DFT results

| Formula | Space group | Theory | Remark | Electron effective mass [m0] |
|---|---|---|---|---|
| rhombohedral I1 Li1 Mg1 Se1 | R3m | HSE06 hybrid DFT | - | 0.25 |
| monoclinic Hf2 S4 Se4 Ti1 Zr1 | C2/m | HSE06+D3(BJ) | - | 0.43 |
| monoclinic O16 Sc7 Sr4 Y1 | Pm | DFT (PBEsol) | - | 0.82 |
| trigonal F6 Ge1 Li1 Rb1 | P312 | r2SCAN meta-GGA | - | 0.66 |
| tetragonal Ca1 Mg1 S2 | P4/mmm | DFT-LDA | - | 0.33 |
| trigonal C4 Sn3 Ti1 | P3m1 | DFT (PBEsol) | doubtful | 0.71 |
| triclinic Br3 H2 I2 In1 | P1 | r2SCAN+D3(BJ) | - | 0.78 |
| trigonal Ba1 Bi1 Nb1 O6 | P312 | AM05 | - | 0.49 |
| Rb3InH6 | Fm-3m | DFT (PBEsol) | - | 0.33 |
| rhombohedral Hf3 Pt1 S7 Te1 | R3m | r2SCAN+rVV10 | - | 0.48 |
| monoclinic Mg2 P3 Sb1 Sn2 | C2 | DFT (PBEsol) | - | 0.11 |
| monoclinic As1 B2 Ga4 N4 P1 | Cm | r2SCAN meta-GGA | - | 0.23 |
| tetragonal Ag1 Cu1 Si1 Te4 Zn1 | I-4 | TASK | doubtful | 0.32 |
| Li2CuRh3S6 | R-3 | DFT (PBEsol) | - | 0.32 |
| monoclinic Be1 Hg1 S2 Se2 Zn2 | P2 | DFT (PBEsol) | - | 0.13 |
| trigonal Br6 Pb1 Rb1 Tl1 | P312 | r2SCAN meta-GGA | - | 1.10 |